Computed values

## amorphous SiO2 with 4.1 OH groups/nm², surface O atom (bonded to Si, and to Si of the adsorbate; 0.4 Å below the adsorbate-free surface's top heavy atom) beside the adsorbed product of the step O-SiH(NMe2)2* → O-SiH(NMeCH2)* + HNMe2 (earlier: SiH(NMe2)3 binds at O-H and loses NMe2 as HNMe2), at a coverage of 0.69/nm²
HSE06 ΔSCF on r2SCAN+rVV10 geometries results
remark: its lab check passed, but had no case like this; one small patch, and a learned potential made the glass; the surface is metastable, as it has a lower form; the product may have lower forms
core-level O 1s binding energy (from the vacuum level of the adsorbate-free surface, calibrated to one measured line): 538.43 eV
core-level O 1s binding-energy shift (relative to the substrate's own line): 0.26 eV